According to MACE-MPA-0 (machine-learned potential), NbRu3RhAl3 (Amm2) has a G_Hill of 117.4 GPa, a Hill-averaged Young's modulus of 300.9 GPa, a ν (Hill average) of 0.282, a polycrystalline longitudinal sound velocity of 6.774 km s⁻¹, a transverse acoustic velocity vT in polycrystalline form of 3.732 km s⁻¹ and a Debye characteristic temperature from elastic data of 510.3 K.

According to DFT-HSE06, MgTa2O6 (C2/m, monoclinic) has a G_Hill of 44.84 GPa, a Hill-averaged Young's modulus of 119.9 GPa, a ν (Hill average) of 0.337, a polycrystalline longitudinal sound velocity of 5.033 km s⁻¹, a transverse acoustic velocity vT in polycrystalline form of 2.498 km s⁻¹ and a Debye characteristic temperature from elastic data of 360.8 K.

At the SevenNet-l3i5+D3(BJ) (machine-learned potential) level, Cd2Zn4S2TeSe3 (C2, monoclinic) shows a G_Hill of 16.30 GPa, a Hill-averaged Young's modulus of 44.75 GPa, a ν (Hill average) of 0.373, a polycrystalline longitudinal sound velocity of 3.937 km s⁻¹, a transverse acoustic velocity vT in polycrystalline form of 1.771 km s⁻¹ and a Debye characteristic temperature from elastic data of 205.1 K.

At the PET-OMat-S (machine-learned potential) level, PdNiIn2 (Fm-3m, cubic) shows a G_Hill of 30.66 GPa, a Hill-averaged Young's modulus of 84.20 GPa, a stiffness matrix element C11 of 132.5 GPa, a stiffness matrix element C12 of 99.61 GPa, a stiffness matrix element C44 of 46.50 GPa and a ν (Hill average) of 0.373.